First-principles data

At the DFT-r2SCAN level, moganite (SiO2) (C2/c) shows a Fröhlich α (electrons) of 1.61, an electron-polaron binding energy Eb of 172 meV, a polaron-renormalized electron effective mass of 0.68 m0, a Fröhlich α (holes) of 5.48 and an average energy of the polar longitudinal-optic modes of 104 meV. According to DFT-r2SCAN, orthorhombic lutetium molybdate has a Fröhlich α (electrons) of 5.04, an electron-polaron binding energy Eb of 276 meV and an average energy of the polar longitudinal-optic modes of 51 meV. According to DFT-r2SCAN, ordered Ga0.25Al0.75N (P-43m, cubic) has a Fröhlich α (electrons) of 0.771, an electron-polaron binding energy Eb of 82 meV, a polaron-renormalized electron effective mass of 0.51 m0, a Fröhlich α (holes) of 1.87, a binding energy E_pol of a hole polaron of 203 meV and a polaron-renormalized hole effective mass of 2.3 m0. According to DFT-r2SCAN, Bi2MgO4 (C2/m, monoclinic) has a Fröhlich α (electrons) of 1.91, an electron-polaron binding energy Eb of 105 meV, a polaron-renormalized electron effective mass of 0.70 m0, a Fröhlich α (holes) of 3.44, a binding energy E_pol of a hole polaron of 196 meV and a polaron-renormalized hole effective mass of 3.7 m0. At the r2SCAN+rVV10 and r2SCAN level, NH4In(C2O4)2·2H2O (P6_222, hexagonal) shows a Fröhlich α (electrons) of 16.9, a Fröhlich α (holes) of 22.0 and an average energy of the polar longitudinal-optic modes of 37 meV. At the r2SCAN+rVV10 and r2SCAN level, Mg3Te2Se (Cc) shows a Fröhlich α (electrons) of 0.580, an electron-polaron binding energy Eb of 22 meV, a polaron-renormalized electron effective mass of 0.22 m0 and an average energy of the polar longitudinal-optic modes of 38 meV. According to DFT-r2SCAN, beta-silylpotassium has a Fröhlich α (electrons) of 2.36, an electron-polaron binding energy Eb of 81 meV, a polaron-renormalized electron effective mass of 1.1 m0, a Fröhlich α (holes) of 5.09, a binding energy E_pol of a hole polaron of 183 meV and an average energy of the polar longitudinal-optic modes of 34 meV. At the r2SCAN+rVV10 and r2SCAN level, La3NTe3 (C2/m, monoclinic) shows a Fröhlich α (electrons) of 1.57, an electron-polaron binding energy Eb of 37 meV, a polaron-renormalized electron effective mass of 0.75 m0, a Fröhlich α (holes) of 1.93, a binding energy E_pol of a hole polaron of 47 meV and a polaron-renormalized hole effective mass of 1.2 m0.